According to HSE06, the La₃PSe₂(001) surface [Immm, No. 71] (19.2 Å slab) has a theoretical band gap of 0.00 eV.
According to r2SCAN, Ca₄Pd₂Au [R3̄m, No. 166] has a theoretical band gap of 0.00 eV.
At the HSE06 level, Ag₄Cu₂AsPSe₈ [C2, No. 5] shows a theoretical band gap of 0.76 eV.
According to HSE06, the Au₆Ag₅Sn(010) surface [C2/m, No. 12] (8.7 Å slab) has a theoretical band gap of 0.00 eV.
At the r2SCAN level, Sc₅ZrRh₆ [Cmmm, No. 65] shows a theoretical band gap of 0.00 eV.
At the HSE06+D3(BJ) level, Mo2NbVSe8 [Pmm2] shows a theoretical band gap of 0.00 eV.
According to LDA, SrIn₂O₄ [P2₁/m, No. 11] has a theoretical band gap of 2.06 eV. Measurements on SrIn2O4 (tunnel structure, Pnma) find a band gap of 3.6 eV.
At the HSE06 level, the Fe₆CoPt₂Ni(110) surface [P4mm, No. 99] (3.8 Å slab) shows a theoretical band gap of 0.00 eV.
According to HSE06, the (010) surface of V11Cr [Cmmm] (6.3 Å film) has a theoretical band gap of 0.00 eV.
At the PBEsol+DMFT level, the (100) surface of YNiO3 [Pnma] (5.5 Å film) shows a theoretical band gap of 0.55 eV.
According to HSE06, the BaPtTe(112̄0) surface [P6₃/mmc, No. 194] (9.2 Å slab) has a theoretical band gap of 0.30 eV.
At the sX-LDA level, InAl₂P₃ [Cc, No. 9] shows a theoretical band gap of 1.92 eV.
At the HSE06 level, the Ti₈Ta(110) surface [I4/mmm, No. 139] (12.2 Å slab) shows a theoretical band gap of 0.00 eV.
At the HSE06 level, the ScNi₂Ge₃(101) surface [I4/mmm, No. 139] (7.7 Å slab) shows a theoretical band gap of 0.00 eV.
At the PBEsol level, MoCo₄ [C2/m, No. 12] shows a theoretical band gap of 0.00 eV.
According to r2SCAN, the BaMgAu(100) surface [P4/nmm, No. 129] (13.4 Å slab) has a theoretical band gap of 0.00 eV.
At the HSE06 level, the Rb₂TiBr₄I₂(010) surface [C2/m, No. 12] (7.5 Å slab) shows a theoretical band gap of 2.50 eV.
According to HSE06, the Ge₃Si₂C(112̄0) surface [P3m1, No. 156] (3.7 Å slab) has a theoretical band gap of 1.09 eV.
At the HISS level, the Ca₃MnGa₃Ge₂(101̄0) surface [P6̄2m, No. 189] (12.0 Å slab) shows a theoretical band gap of 0.00 eV.
At the HSEsol level, Y₃Ru₂Zn [P4/mmm, No. 123] shows a theoretical band gap of 0.00 eV.
At the LDA level, the Bi₂AsS₂(010) surface [C2/m, No. 12] (8.1 Å slab) shows a theoretical band gap of 0.22 eV.
At the GLLB-SC level, TeAsCl [P3m1, No. 156] shows a theoretical band gap of 1.80 eV.
At the SG4 level, the NaPSe₃(100) surface [P1̄, No. 2] (5.9 Å slab) shows a theoretical band gap of 1.45 eV.
At the HSE06 level, SrHfSb2 [R-3m] shows a theoretical band gap of 0.00 eV.
According to HSE12, the Fr₂NbSeBr₅(100) surface [I4mm, No. 107] (3.8 Å slab) has a theoretical band gap of 2.98 eV.
According to HSEsol, TiMo3 [Cmmm] has a theoretical band gap of 0.00 eV.
At the HSE06 level, HfZr₄C₄ [I4/m, No. 87] shows a theoretical band gap of 0.00 eV.
According to r2SCAN, the BaIr₄Si₄(001) surface [I4/m, No. 87] (6.1 Å slab) has a theoretical band gap of 0.00 eV.
At the HSEsol level, MnPdNi4 [P-1] shows a theoretical band gap of 0.00 eV.
According to vdW-DF2, Al₈P₅As₃ [Pm, No. 6] has a theoretical band gap of 1.70 eV.
At the GW (G0W0 from r²SCAN) level, Ba₃SiGe₂O₉ [R3̄m, No. 166] shows a theoretical band gap of 4.08 eV.
At the HISS level, the Ga₂NP(110) surface [Pmc2₁, No. 26] (6.1 Å slab) shows a theoretical band gap of 3.13 eV.